Calculated properties

bare (110) face of AlAs, reaction Te (adatom) + As (top layer) → Te (top layer) + As (adatom) (incorporation of an adatom), simulation box cross-sectional area: 1.36 nm2 by RPBE//r²SCAN+rVV10 (remark: not checked against measurements) => E_inc, negative when favourable 0.02 eV
clean GaSb(110), reaction N (adatom) + Sb (top layer) → N (top layer) + Sb (adatom) (incorporation of an adatom), 1.58 nm² cell by HSE06-D3(BJ)//r²SCAN+rVV10 (remark: not checked against measurements; includes a rearrangement of the surface) => incorporation energy E_inc, negative for favourable incorporation -0.88 eV